Simulation summary

When a single Ge_Si defect 3.1 Å beneath the Si-terminated (111) surface of C54-TiSi2 (a < b < c setting) is calculated with BEEF-vdW on rescaled rev-vdW-DF2 geometries (remark: the same calculation in rev-vdW-DF2 missed its lab check on pure metals; the clean surface is partly reconstructed), the ΔE_sub (Ge from Ge(s), Si to Si(s)) is 0.40 eV and the segregation energy relative to the equivalent site 4.4 Å below the surface (negative if this site is favored) is -0.01 eV.

We ran r²SCAN+rVV10 on rescaled rev-vdW-DF2 geometries on a single platinum solute atom on a substitutional site 2.1 Å below the (0001) surface of ruthenium (remark: the same calculation in rev-vdW-DF2 missed its lab check on pure metals) and found that its ΔE_sub (Pt from Pt(s), Ru to Ru(s)) is 0.29 eV and its segregation energy relative to the equivalent site 4.2 Å below the surface (negative if this site is favored) is 0.38 eV.

We ran BEEF-vdW on rescaled rev-vdW-DF2 geometries on a substitutional Sb atom in the top layer of Cu(111) (remark: the same calculation in rev-vdW-DF2 missed its lab check on pure metals) and found that its substitution energy of Sb for Cu (Sb referenced to gas-phase SbH3 minus 3/2 H2, Cu to solid Cu) is -2.18 eV and its segregation energy relative to the equivalent site 4.1 Å below the surface (negative if this site is favored) is -1.45 eV.

We ran BEEF-vdW on rescaled rev-vdW-DF2 geometries on a single Ir-for-Si substitution 4.9 Å under the mixed Ni–Si termination of NiSi(111) (cell edges b₀ < a₀ < c₀) (remark: the same calculation in rev-vdW-DF2 missed its lab check on pure metals) and found that its ΔE_sub (Ir from Ir(s), Si to Si(s)) is 1.84 eV.

When substitutional Ge at the Ir site 3.5 Å below the Si-terminated IrSi(011) surface (cell edges b₀ < a₀ < c₀) is calculated with BEEF-vdW on rescaled rev-vdW-DF2 geometries (remark: the same calculation in rev-vdW-DF2 missed its lab check on pure metals; a whole plane shifted sideways, so it may depend on the slab's size), the ΔE_sub (Ge from Ge(s), Ir to Ir(s)) is 2.06 eV.

When a single In-for-Ni substitution 2.1 Å under the mixed Al–Ni termination of NiAl(110) is calculated with BEEF-vdW on rescaled rev-vdW-DF2 geometries (remark: the same calculation in rev-vdW-DF2 missed its lab check on pure metals; metastable, as a structure with a displaced host atom lies over 1 eV lower), the substitution energy of In for Ni (In referenced to gas-phase InH3 minus 3/2 H2, Ni to ferromagnetic bulk Ni) is 0.76 eV and the segregation energy relative to the equivalent site 4.2 Å below the surface (negative if this site is favored) is -0.55 eV.

When Mo in place of one Ru atom 0.2 Å below the Ru/Si-terminated CsCl-type RuSi(110) surface is calculated with rev-vdW-DF2 (remark: this method missed its lab check on pure metals), the ΔE_sub (Mo from Mo(s), Ru to Ru(s)) is 0.96 eV and the segregation energy relative to the equivalent site 4.2 Å below the surface (negative if this site is favored) is -0.14 eV.

When W in place of one Ti atom 3.8 Å below the Si/Ti-terminated Ti5Si3(0001) surface is calculated with rev-vdW-DF2 (remark: this method missed its lab check on pure metals; not fully relaxed), the ΔE_sub (W from W(s), Ti to Ti(s)) is 0.57 eV.

We ran r²SCAN+rVV10 on rescaled rev-vdW-DF2 geometries on a single Ta_Rh defect on a site 4.5 Å under the stepped (211) surface of Rh (remark: the same calculation in rev-vdW-DF2 missed its lab check on pure metals; the slab may have a lower magnetic state) and found that its ΔE_sub (Ta from Ta(s), Rh to Rh(s)) is -1.95 eV.

When W in place of one N atom in the top plane of the N-terminated ε-TaN(10-11) surface (W does not stay on-site when relaxed) is calculated with RPBE on rescaled rev-vdW-DF2 geometries (remark: the same calculation in rev-vdW-DF2 missed its lab check on pure metals), the substitution energy (W taken from solid W, N returned to gaseous NH3 minus 3/2 H2) is 4.17 eV.

When I in place of one Si atom 4.4 Å below the Si-terminated tetragonal WSi2(112) surface is calculated with rev-vdW-DF2 (remark: this method missed its lab check on pure metals), the I-for-Si substitutional energy with μ(I) = E(HI, gas) − ½E(H2, gas) and μ(Si) = E(solid Si) per atom is 4.02 eV.

When Ga in place of one Ni atom 3.8 Å below the Si-terminated NiSi2(111) surface is calculated with r²SCAN+rVV10 on rescaled rev-vdW-DF2 geometries (remark: the same calculation in rev-vdW-DF2 missed its lab check on pure metals), the substitution energy of Ga for Ni (Ga referenced to gas-phase GaH3 minus 3/2 H2, Ni to ferromagnetic bulk Ni) is 2.24 eV.

We ran BEEF-vdW on rescaled rev-vdW-DF2 geometries on substitutional P on one Si site 4.5 Å below the Si-terminated CoSi2(111) surface (remark: the same calculation in rev-vdW-DF2 missed its lab check on pure metals; the thin clean slab is slightly more stable with its upper planes slid) and found that its substitution energy of P for Si (P referenced to gas-phase PH3 minus 3/2 H2, Si to solid Si) is -0.05 eV and its segregation energy relative to the equivalent site 6.1 Å below the surface (negative if this site is favored) is 0.01 eV.

When W in place of one Mo atom 4.6 Å below the Mo(100) surface is calculated with RPBE on rescaled rev-vdW-DF2 geometries (remark: the same calculation in rev-vdW-DF2 missed its lab check on pure metals), the ΔE_sub (W from W(s), Mo to Mo(s)) is 0.02 eV.

When substitutional Mg on one Si site 0.4 Å below the Si-terminated NbSi2(10-12) surface is calculated with r²SCAN+rVV10 on rescaled rev-vdW-DF2 geometries (remark: the same calculation in rev-vdW-DF2 missed its lab check on pure metals), the ΔE_sub (Mg from Mg(s), Si to Si(s)) is 0.62 eV and the segregation energy relative to the equivalent site 4.1 Å below the surface (negative if this site is favored) is -1.04 eV.

When Ge in place of one Co atom 4.3 Å below the Co/Si-terminated CoSi(100) surface is calculated with BEEF-vdW on rescaled rev-vdW-DF2 geometries (remark: the same calculation in rev-vdW-DF2 missed its lab check on pure metals; the clean slab may be magnetic), the incorporation energy of Ge in place of Co with respect to crystalline Ge and ferromagnetic crystalline Co is 3.55 eV.

We ran RPBE on rescaled rev-vdW-DF2 geometries on Mo substituting for one Al atom in the top layer of Al/Ir-terminated IrAl(110) (remark: the same calculation in rev-vdW-DF2 missed its lab check on pure metals) and found that its ΔE_sub (Mo from Mo(s), Al to Al(s)) is 2.24 eV and its segregation energy relative to the equivalent site 4.4 Å below the surface (negative if this site is favored) is -1.07 eV.

When substitutional Cl on one Si site 5.1 Å below the Si-terminated PtSi(011) surface (cell edges b₀ < a₀ < c₀) is calculated with r²SCAN+rVV10 on rescaled rev-vdW-DF2 geometries (remark: the same calculation in rev-vdW-DF2 missed its lab check on pure metals), the Cl-for-Si substitutional energy with μ(Cl) = E(HCl, gas) − ½E(H2, gas) and μ(Si) = E(solid Si) per atom is 3.20 eV.

We ran DFT-r2SCAN on Mo on Ta's site in amorphous Ta50Si20N30 (mean over sites) (remark: not checked against measurements; a learned potential made the glass) and found that its substitution energy relative to bulk Mo and bulk Ta is 0.67 eV.

When substitutional O at the Mo site 4.1 Å below the Si-terminated Mo3Si(110) surface (O does not stay on-site when relaxed) is calculated with BEEF-vdW on rescaled rev-vdW-DF2 geometries (remark: the same calculation in rev-vdW-DF2 missed its lab check on pure metals), the E_f(O_Mo) referenced to H2O(g) − H2(g) and solid Mo is 3.00 eV.

We ran rev-vdW-DF2 on a single iodine solute atom on a substitutional site 3.1 Å below the (100) surface of tungsten (remark: this method missed its lab check on pure metals) and found that its I-for-W substitutional energy with μ(I) = E(HI, gas) − ½E(H2, gas) and μ(W) = E(solid W) per atom is 4.52 eV and its segregation energy relative to the equivalent site 4.6 Å below the surface (negative if this site is favored) is -0.63 eV.

We ran RPBE on rescaled rev-vdW-DF2 geometries on I in place of one Pt atom 4.6 Å below the Pt(111) surface (remark: the same calculation in rev-vdW-DF2 missed its lab check on pure metals) and found that its I-for-Pt substitutional energy with μ(I) = E(HI, gas) − ½E(H2, gas) and μ(Pt) = E(solid Pt) per atom is 2.59 eV.

We ran rev-vdW-DF2 on one Pt atom filling a single Al vacancy in the top atomic layer of the Al-terminated (100) facet of RuAl (remark: this method missed its lab check on pure metals) and found that its ΔE_sub (Pt from Pt(s), Al to Al(s)) is 1.21 eV and its segregation energy relative to the equivalent site 5.8 Å below the surface (negative if this site is favored) is -0.63 eV.

We ran r²SCAN+rVV10 on rescaled rev-vdW-DF2 geometries on a single Ag-for-Rh substitution 4.3 Å under the mixed Al–Rh termination of RhAl(110) (remark: the same calculation in rev-vdW-DF2 missed its lab check on pure metals) and found that its ΔE_sub (Ag from Ag(s), Rh to Rh(s)) is 2.73 eV.